First-principles data

(11-20)-oriented WC-type molybdenum monocarbide surface, 7.2 Å film / GGA-PBEsol / density of states within about 0.2 eV of the Fermi level 0.476 states/eV per atom
In4GaSbAs4 (space group Imm2) / MACE-MPA-0+D3(BJ) (machine-learned potential) / volume 28.6 Å³ per atom
(0001)-oriented Sn2Mo surface (space group P6222, no. 180), 4.9 Å film / GGA-PBEsol / mean distance to the nearest neighbour 2.759 Å / distance between the film's outermost nuclei 2.878 Å / shortest distance between two atoms 2.759 Å
PtBaSb (space group P-6m2, no. 187), neutral Sb monovacancy (VSb), 24-atom cell / GGA-PBE / density of states within about 0.4 eV of the Fermi level 0.549 states/eV per atom